Sr2Pd6Sn (C2/m) / r²SCAN+rVV10 / density 8.68 g/cc / decomposition energy (negative if stable) 46 meV per atom / crystal binding energy relative to isolated atoms 4.37 eV per atom / N(E_F) 0.26 per eV per atom
Sb2AsS2 (C2/m), Co interstitial / r²SCAN+rVV10, against HSE06's band edges / depth of the donor charge transition level from the CBM 0.09 eV / acceptor level above the VBM 0.61 eV / deepest defect level measured from the nearest band edge 0.09 eV
Nd5Si3C (P63/mcm), (10-12) slab / r2SCAN / surface energy 0.78 J m⁻²
Ca2NiO3Br (P4/nmm) / r²SCAN+U+rVV10 / volume per atom 14.8 Å³ per atom
Co2AlSn (Fm-3m), (110) surface / r2SCAN / work function φ 4.58 eV
SmAlO3 (Pnma) / HSE06 (remark: 4f levels left out) / calculated minimum direct band gap 6.21 eV
Zr2Nb2C3 (C2/m), (31-1) slab / PET-MAD / E_ads(H2O, molecular) (MLIP energies and geometries) -0.90 eV
Ca4HfZr4Ge7O28 (P1), no spin / r2SCAN / calculated E_g 4.80 eV
Hf5N4 (P-3m1) / r2SCAN / elastic shear modulus 151 GPa / modulus of elasticity 376 GPa
Sc5Si4 (P41212), (113) slab / r2SCAN / surface energy 1.56 J m⁻²
Ba2PaP3 (C2/m) / r2SCAN / elongation of the Wulff shape 1.03 / flatness of the Wulff construction 1.02 / proportion of the equilibrium particle surface occupied by the dominant facet type 66 % / average surface energy of the equilibrium crystal shape 0.51 J m⁻² / formation energy E_f of 5 nm NPs -1.235 eV per atom / sphericity of the Wulff shape 0.81
pyrite-type GeN2, Ga incorporated on the Ge sublattice / a hydrogen-like model (on r²SCAN's band mass) (remark: a hydrogen-like estimate) / deepest defect level measured from the nearest band edge 0.05 eV / acceptor level above the VBM 0.05 eV